Simulation summary

According to DFT-HSE06, Hf4AuGeC2 in P-6m2 (+3% biaxial strain in the (0001) plane, other dimensions held) has a density of states N(E) averaged over approximately EF ± 0.2 eV of 0.395 states/eV per atom, a total energy per atom referenced to zero strain of 33.36 meV per atom and a mean biaxial stress (tension positive) of 10.40 GPa.
According to optPBE-vdW, Bi2In3Cu2 in C2/m has a density of states N(E) averaged over approximately EF ± 0.2 eV of 0.378 states/eV per atom.
According to DFT (LDA), V2Zr3C3N2 in I4/mmm has a density of states N(E) averaged over approximately EF ± 0.2 eV of 0.520 states/eV per atom.
At the mBEEF level, Nb2CoAl3 in Cmmm shows a density of states N(E) averaged over approximately EF ± 0.2 eV of 0.526 states/eV per atom, a spin polarisation of the electronic states near the Fermi level of -19.59 % and a maximum atom-resolved spin moment of 1.619 μB.
According to v2-sregTM, Ru2LaSrGe2 in P4mm ([100]–[001] shear strain: +4.5%) has a density of states N(E) averaged over approximately EF ± 0.2 eV of 0.746 states/eV per atom.
At the DFT-HSE06 level, CoCu2 in P-3m1 shows a density of states N(E) averaged over approximately EF ± 0.2 eV of 0.311 states/eV per atom, a spin polarisation of the electronic states near the Fermi level of -31.48 % and a maximum atom-resolved spin moment of 2.083 μB.
At the TPSS level, BiLi in P63/mmc (remark: doubtful) shows a density of states N(E) averaged over approximately EF ± 0.2 eV of 0.392 states/eV per atom.
According to DFT-r2SCAN, GaFe3Mg2 in R-3m has a density of states N(E) averaged over approximately EF ± 0.2 eV of 0.583 states/eV per atom, a spin polarisation of the electronic states near the Fermi level of -59.18 %, a shear modulus (VRH average) of 51.32 GPa, an E_Hill of 130.7 GPa, an elastic stiffness coefficient c11 of 161.8 GPa and an elastic stiffness coefficient c12 of 74.87 GPa.